First-principles data

Compound & Space group & System & Theory & Result \\
\hline
Pd5Sn & Cmmm & (100) surface, 8.0 Å film & rev-vdW-DF2 & D(E) averaged from about 0.2 eV below to about 0.2 eV above E$_F$ 0.840 states/eV per atom \\
Zr5Ru & C2/m & (100) surface, 20.5 Å film & optB88-vdW & D(E) averaged from about 0.2 eV below to about 0.2 eV above E$_F$ 1.221 states/eV per atom \\
orthorhombic Ni$_2$CuAl(110) surface & Pmmm & thickness t = 10.3 Å & PBEsol & D(E) averaged from about 0.2 eV below to about 0.2 eV above E$_F$ 0.430 states/eV per atom \\
tetragonal Zr$_2$NbAu & P4/mmm & - & rev-vdW-DF2 & D(E) averaged from about 0.2 eV below to about 0.2 eV above E$_F$ 1.004 states/eV per atom; mean magnitude of the group velocity on the Fermi surface 3.704 10⁵ m/s \\
HfZrVS6 & Cm & sheet, 1 layer & rVV10 & D(E) averaged from about 0.2 eV below to about 0.2 eV above E$_F$ 0.468 states/eV per atom; degree of spin polarisation around E$_F$ 99.34 %; maximum site-projected spin moment 1.013 μB \\
hexagonal Nb$_2$PdAl$_3$(10-10) surface & P6$_3$/mmc & thickness t = 9.0 Å & PBEsol & D(E) averaged from about 0.2 eV below to about 0.2 eV above E$_F$ 0.709 states/eV per atom \\
Co3Ga2Al2 & R-3m & - & r²SCAN & D(E) averaged from about 0.2 eV below to about 0.2 eV above E$_F$ 0.691 states/eV per atom; G$_H$ 75.96 GPa; Young's modulus E in the Hill approximation 197.1 GPa; C11 300.0 GPa; C12 106.9 GPa; C13 83.93 GPa \\
CaAu2In2 & I4/mmm & - & WC & D(E) averaged from about 0.2 eV below to about 0.2 eV above E$_F$ 0.482 states/eV per atom \\
monoclinic Ba$_3$Ag$_2$Zn$_4$(001) surface & C2/m & thickness t = 8.9 Å & BEEF-vdW & D(E) averaged from about 0.2 eV below to about 0.2 eV above E$_F$ 0.741 states/eV per atom \\
YSc5S6 & C2/m & (010) surface, 5.5 Å film & r²SCAN & D(E) averaged from about 0.2 eV below to about 0.2 eV above E$_F$ 0.474 states/eV per atom \\
triclinic Au$_3$Ge$_2$ & P-1 & - & r2SCAN-L & D(E) averaged from about 0.2 eV below to about 0.2 eV above E$_F$ 0.339 states/eV per atom \\
hexagonal MnSn(10-10) surface & P6/mmm & thickness t = 16.9 Å & r²SCAN & D(E) averaged from about 0.2 eV below to about 0.2 eV above E$_F$ 0.645 states/eV per atom; degree of spin polarisation around E$_F$ -23.98 %; maximum site-projected spin moment 3.651 μB \\